First-principles data

Calculations on Ag₅Al in Cmmm, No. 65 with r²SCAN yield a volume of 17 Å³/atom. Calculations on a (100) slab of PtSn₂ in P2₁/c, No. 14 (12.1 Å thick layer) with r²SCAN yield a WF of 4.3 eV. With r²SCAN, we obtain for Pb₇Se₆Te in C2/m, No. 12 a ΔEf of -0.6 eV/atom. With HSE06, we obtain for a (010) slab of BaIr₂Sn₂ (approximately 12 Å thick, indexed in the ordered unit cell, with Pb on the outermost Sn sites) a calculated band gap of 0.0 eV. With r²SCAN, we obtain for ScInN2 in P3m1 a volume of 15 Å³/atom. Calculations on a (10-10) slab of Sc₃RuRh₂Ga₃ in P-62m, No. 189 (18.9 Å thick layer) with r2SCAN+SOC (remark: doubtful: it includes the strain energy of another functional's geometry) yield a specific surface energy of 1.7 J/m2. Calculations on ZrAuAl in F-43m with r²SCAN yield a polycrystalline longitudinal sound velocity of 4.971 km s⁻¹, a speed of sound (shear waves, polycrystal) of 2.674 km s⁻¹ and a Debye temperature from elastic constants of 323.4 K. With r²SCAN, we obtain for a (10-10) slab of ScPdGa in P-62m, No. 189 (6.3 Å thick layer) a specific surface energy of 1.7 J/m2. With HSE06+D3, we obtain for a sheet of HfPt2S6 in R-3 (2 layers) a valence band maximum below the vacuum level of 6.8 eV. With PBEsol, we obtain for Pd₆Au₄MgAl in Amm2, No. 38 a DOS within ~0.4 eV of EF of 0.350 states/eV per atom and a mixing enthalpy with respect to Cmmm Pd₃Au₂Al and Cmmm Pd₃Au₂Mg of -1.826 meV per atom. Calculations on a neutral H vacancy defect (Vac_H) (2-fold site) in K₂AlH₅ in P4/mmm, No. 123 (32-atom supercell) with PBEsol yield a M_tot per cell of 1 Bohr magnetons and a highest spin moment of any atom of 0.024 Bohr magnetons. Calculations on Nb substituting for Zn in spinel ZnGa2O4 in Fd-3m (1 in 4) with PBEsol yield an energy of substitution of 2.5 eV. Calculations on Sc2AsSb in P4/mmm with PBEsol yield a volume of 22 Å³/atom. Calculations on KTlSe₂ in I4/mcm, No. 140 with HSE06 yield a calculated minimum direct energy gap of 2.016 eV. With PBEsol, we obtain for the (101) surface of MgSc4Al5 in P4/mmm (9.3 Å film) a specific surface energy of 1.5 J/m2. Calculations on Ti₁₂Ir₂CuNi in Fm-3, No. 202 with MACE-MPA-0 (machine-learned potential) yield a volume of 15 Å³/atom. With PET-OMat-S (machine-learned potential), we obtain for LaYBC₂ in I4mm, No. 107 a polycrystalline shear modulus in the Voigt-Reuss-Hill approximation of 28.01 GPa, a polycrystalline Young's modulus (Hill) of 77.11 GPa, a C11 of 188.1 GPa, a C12 of 82.53 GPa, a C13 of 28.33 GPa and a C33 of 282.2 GPa. With r²SCAN, we obtain for a neutral Nb-on-vanadium antisite (Nb_V) in NbVC in C2/m, No. 12 (36-atom supercell) a DOS within ~0.4 eV of EF of 0.514 states/eV per atom. With HSE06, we obtain for Mg₂Hg₄MnZnTe₈ in I-42m, No. 121 a net spin moment of 0.3 μB per atom. With rev-vdW-DF2, we obtain for Nb₂Se in P4/nmm, No. 129 a ΔEf of -0.5 eV/atom. Calculations on the (100) surface of AgAlO2 in Pna21 (5.3 Å film) with HSE06 yield an electron affinity (EA) of 3.2 eV. With PBEsol, we obtain for Nb₈Mn₃Fe₅ in Pm-3m, No. 221 a C44 of 59.12 GPa, a maximum zone-centre phonon frequency ω_max of the modelled cell of 274.5 cm⁻¹, a highest spin moment of any atom of 1.162 Bohr magnetons, a mixing enthalpy with respect to Pm-3m NbMn and Pm-3m NbFe of 10.17 meV per atom, a VRH Poisson's ratio of 0.362 and a polycrystalline longitudinal sound velocity of 5.979 km s⁻¹. With HSE06, we obtain for a neutral Cu vacancy defect (Vac_Cu) (12-fold site) in MgCu₅ in P6/mmm, No. 191 (36-atom supercell) a DOS within ~0.4 eV of EF of 0.270 states/eV per atom. With MS-PBEl, we obtain for a two-dimensional (2D) nanosheet of CaGe₂As₂ in R-3m, No. 166 (2-layer slab) a valence band maximum below the vacuum level of 3.9 eV.